First-principles data

PtI3 (platinum triiodide) (C2/c) by PBEsol (remark: doubtful: the gap is so narrow that the bands may be inverted) → electron effective mass 0.31 electron masses
Ag2SiSe3 (Cmc21) by LDA → electron effective mass 0.09 electron masses
CsRbHCl (R3m) by r²SCAN → electron effective mass 0.52 electron masses
Pb3Zn2S2Te3 (Cm) by r²SCAN (remark: doubtful) → electron effective mass 0.43 electron masses
NaSr2Pb2B3N6 (Fmmm) by r²SCAN → electron effective mass 0.48 electron masses
K2HgGeSe4 (I-42m) by LDA → electron effective mass 0.44 electron masses
SrZn2F6 (P-31m) by PBEsol → electron effective mass 0.53 electron masses
Y3SbO6 (R-3) by PBEsol → electron effective mass 2.73 electron masses
Ca4MnHgO6 (C2/m) by r²SCAN+rVV10 → electron effective mass 0.57 electron masses
Ga2TeSe4 (C2/m) by r²SCAN+D4 → electron effective mass 0.38 electron masses
ordered Sc0.4In0.6N (R3m) by r²SCAN+D3(BJ)-ATM+SOC → electron effective mass 0.18 electron masses
KNaCu2Te2 (P-3m1) by LDA → electron effective mass 0.09 electron masses
CsRb2K2LiBi2 (R-3m) by TPSS → electron effective mass 0.10 electron masses
MgI2 (magnesium iodide) (R-3m), freestanding sheet, number of layers: 2 by MS1 → electron effective mass 0.40 electron masses
MgAg2SiTe2S2 (C2) by mTASK → electron effective mass 0.30 electron masses
CdHg3Ge2Te8 (C2) by r²SCAN+rVV10 → electron effective mass 0.11 electron masses
Rb2InGaAs2O (Cm) by HSE06 → electron effective mass 0.17 electron masses
InGaSSe2 (R3m) by LDA → electron effective mass 0.10 electron masses
RbGeSbBr6 (P312) by PBEsol+D3(BJ) → electron effective mass 0.63 electron masses
CaNbVO6 (Cm) by PBEsol (remark: doubtful) → electron effective mass 2.45 electron masses
ScBi2SbTe6 (Pm), freestanding sheet, number of layers: 2 by r²SCAN+D3(BJ) (remark: doubtful) → electron effective mass 0.29 electron masses
ScSe2 (P-1), freestanding sheet, thickness 1 layer by r²SCAN+D3(BJ) → electron effective mass 0.93 electron masses
CuSnSbSe3 (P21/m) by HISS → electron effective mass 0.21 electron masses
Sr2Ca2Mg2P2BiSb (Cm) by r²SCAN → electron effective mass 0.34 electron masses